DFT results

Fe6GaSi (P-6m2); r2SCAN-L; density of states within about 0.2 eV of the Fermi level 0.550 states/eV per atom; spin polarisation near the Fermi level -29.91 %; largest spin moment on one atom 2.286 μB
Pb7Bi2 (P-31m); SCAN; density of states within about 0.2 eV of the Fermi level 0.583 states/eV per atom
Ga (Pm-3n); rVV10 (remark: doubtful: differences from other cells or methods may come from unequal k-meshes, smearings or other settings); density of states within about 0.2 eV of the Fermi level 0.394 states/eV per atom
B2 NiMn (Pm-3m); r²SCAN; density of states within about 0.2 eV of the Fermi level 0.548 states/eV per atom; mean Fermi velocity 4.125 10⁵ m/s; spin polarisation near the Fermi level -41.35 %; largest spin moment on one atom 3.854 μB